Calculations on InAl2GaAsBi3 [Pm] with PET-MAD-S 1.6 (machine-learned potential) yield a bulk modulus of 46 GPa.
Calculations on Ag2AuIn [P4/mmm] with SevenNet-0 (machine-learned potential) yield a highest zone-centre vibration of the computed cell of 136.5 cm⁻¹.
Calculations on K3Ag3AsP [R3m] with DFT (PBEsol) (remark: doubtful) yield a static permittivity of 13.8.
With HSE06 hybrid DFT, we obtain for CaAg4P2 [Cmmm] a volume of 18.5 Å³/atom.
With GFN1-xTB (tight binding), we obtain for ordered In0.5Al0.5P [P3m1] (-2.25% uniaxial strain along [0001], other dimensions held) an energy relative to the unstrained cell of 5.292 meV/atom and a uniaxial stress, positive in tension of -3.212 GPa.
Calculations on CuAuC8N6 [Cm] with DFT-LDA (remark: doubtful: it includes the strain energy of another functional's geometry) yield an energy of formation of 0.50 eV/atom.
Calculations on ZnAl2B6 [P6/mmm] (on the lattice of MgAl2B6) with DFT (PBEsol) yield a density of states within about 0.2 eV of the Fermi level of 0.105 states/eV per atom.
With TM, we obtain for Sr3GeO5 [P-43m] a volume of 16.7 Å³/atom.
With HSE06+BSE, we obtain for orthorhombic tridymite (SiO2) [C2221] (+1.6% uniaxial strain along [100], other dimensions held) a binding energy of the lowest direct exciton of 1.345 eV and a refractive index at 589 nm with excitons of 1.521. When unstrained SiO2 (amorphous) is measured, the refractive index is 1.458 (visible). When unstrained SiO2 (α-quartz, P3121) is measured, the exciton binding energy is 0.6 eV (single crystal, approximate, absorption edge minus first exciton peak).
With AM05, we obtain for SrIrRhB2 [I-4m2] a density of states within about 0.2 eV of the Fermi level of 0.138 states/eV per atom.
Calculations on In2AlGaSe4 [C2] with r2SCAN meta-GGA yield a volume of 27.2 Å³/atom.
With vdW-DF-C09, we obtain for AgInSn [Ima2] a volume of 22.9 Å³/atom.
With PET-MAD-S 1.6+D3(BJ) (machine-learned potential), we obtain for Fr2TlInCl6 [Fm-3m] (remark: without LO-TO splitting) a top optical phonon of 271 cm-1.
With rVV10, we obtain for Sc2SiGeSe6 [R3] a lowest optical phonon at the zone centre (negative if imaginary) of 72.87 cm⁻¹.
Calculations on Nb2MoRu [Fm-3m] with r2SCAN meta-GGA yield a lattice constant a of 6.373 Å, a density of 9.823 g/cm³ and a mean distance to the nearest neighbour of 2.760 Å.
Calculations on GaAl3N3Sb [Amm2] with DFT-LDA (remark: doubtful: it includes the strain energy of another functional's geometry) yield an energy of formation of -0.75 eV/atom.
With DFT (PBEsol), we obtain for B33 HfNi a phonon-limited resistivity at 300 K of 27.3 μΩ cm.
Calculations on Ru3CN2 [Amm2] with optB88-vdW yield a density of states within about 0.2 eV of the Fermi level of 0.648 states/eV per atom.
Calculations on Ta8Co3C [P422] with DFT (PBEsol) yield an elastic constant C33 of 403.9 GPa, an elastic constant C44 of 111.2 GPa, a Poisson's ratio (Hill average) of 0.314, a longitudinal speed of sound in a polycrystal of 5.001 km/s, a transverse speed of sound in a polycrystal of 2.603 km/s and an elastic Debye temperature of 355.6 K.
With N12, we obtain for V2In [I4/mmm] (-2% biaxial strain in the (001) plane) a density of states within about 0.2 eV of the Fermi level of 0.690 states/eV per atom, a mean Fermi velocity of 3.569 10⁵ m/s, an energy relative to the unstrained cell of 10.61 meV/atom and a mean in-plane stress, positive in tension of -5.418 GPa.
Calculations on KSrHgP [F-43m] with DFT-LDA yield a mean electron mass of 0.19 m_e.
With r2SCAN meta-GGA, we obtain for Fe2CoMn3 [P2/m] (remark: not the ground state; doubtful) a density of 9.150 g/cm³, a mean distance to the nearest neighbour of 2.417 Å, a lattice constant a of 4.221 Å, a lattice constant b of 2.423 Å, a lattice constant c of 5.951 Å and a β of the conventional cell of 90.40 °.
With r2SCAN meta-GGA, we obtain for HfSn2O6 [P-31m] (+1.2% uniaxial strain along [0001]) a lowest optical phonon at the zone centre (negative if imaginary) of 106.0 cm⁻¹, a mean electronic relative permittivity of 4.205, a long-wavelength refractive index (mean over directions) of 2.051 and a birefringence (extraordinary less ordinary index) of -0.056.
With r2SCAN+rVV10, we obtain for GaScSeTe2 [R-3m] (remark: without LO-TO splitting) a top optical phonon of 235 cm-1.